Computed values

With r2SCAN, we obtain for RhGa₃(100) [P4₂/mnm] (outermost layer 2 Ga, subsurface 2 Ga and Rh) a workfunction of 4.58 eV.
With r2SCAN, we obtain for the (10-10) surface of BaSrNi4Ge2 [P-6m2] (ending in 2 Ge over SrNi2) a workfunction of 4.24 eV.
Calculations on the (110) surface of SrCu3Ru4O12 [Im-3] (ending in half a plane of O over 2 O and O) with r2SCAN yield a workfunction of 6.05 eV.
With r2SCAN, we obtain for ordered Ta₀.₅Nb₂.₅Sb(101) [P4̄m2] (outermost layer TaNb, subsurface 2 Nb) a workfunction of 3.64 eV.
With r2SCAN, we obtain for Zr₂Nb₂C₃(001) [C2/m] (outermost layer Nb, subsurface C) a workfunction of 3.58 eV.
With r2SCAN, we obtain for CoSi₃P₃(100) [P2₁] (outermost layer Si, subsurface 2 P, Si and Si) a workfunction of 5.06 eV.
Calculations on Ta₄C₃(101̄1) [R3m] (outermost layer Ta, subsurface C, Ta, Ta and C) with r2SCAN yield a workfunction of 3.95 eV.
With r2SCAN, we obtain for Ba₂Rh₂In₃(010) [C2/m] (outermost layer Ba₂Rh₂In₃, subsurface Ba₂Rh₂In₃) a workfunction of 2.73 eV.